Computed values

With r²SCAN, we obtain for ordered Cd0.5Zn0.5Sb [P21/c, no. 14] a c-axis lattice thermal conductivity at 300 K from the Boltzmann transport equation with r2SCAN of 1.20 W/(m K). Calculations on BeN2W [P63mc, no. 186] (temperature: 300) with r²SCAN yield a c-axis lattice thermal conductivity at 300 K from the Boltzmann transport equation with r2SCAN of 35.01 W/(m K) and a lattice thermal conductivity enhancement on isotopic purification at 300 K (r2SCAN) of 2.5 %. With r²SCAN, we obtain for RbNaMgBr2Cl2 [Pmc21] (temperature: 300) a c-axis lattice thermal conductivity at 300 K from the Boltzmann transport equation with r2SCAN of 0.53 W/(m K). With r²SCAN, we obtain for B3GeNa [R-3m, no. 166] (temperature: 300) a c-axis lattice thermal conductivity at 300 K from the Boltzmann transport equation with r2SCAN of 9.21 W/(m K).